First-principles data

## HgCdS2 in P3m1
HSE06 results
calculated bandgap: 1.15 eV